| Compound | Symmetry | Case | Theory | Remark | Initial-state Sc 2p binding-energy shift from the perfect crystal (one atom 3.0 Å from the defect's centre) [eV] | Initial-state Sc 2p binding-energy shift from the perfect crystal (one atom 3.2 Å from the defect's centre, the lower in value of 2 sorts there) [eV] | Initial-state Sc 2p binding-energy shift from the perfect crystal (one atom 3.2 Å from the defect's centre, the higher in value of 2 sorts there) [eV] | Initial-state Sc 2p binding-energy shift from the perfect crystal (one atom 3.4 Å from the defect's centre) [eV] | Initial-state Sc 2p binding-energy shift from the perfect crystal (one atom 3.5 Å from the defect's centre, the lower in value of 2 sorts there) [eV] | Initial-state Sc 2p binding-energy shift from the perfect crystal (one atom 3.5 Å from the defect's centre, the higher in value of 2 sorts there) [eV] |
|---|---|---|---|---|---|---|---|---|---|---|
| cubic Sc2O3 | Ia-3 | vacancy of Sc next to interstitial H, charge 0, on the Sc site with 6 O at 2.08 to 2.16 Å | r²SCAN | such values missed their lab check, which had only other elements | -0.17 | -0.03 | 0.07 | -0.10 | -0.47 | -0.29 |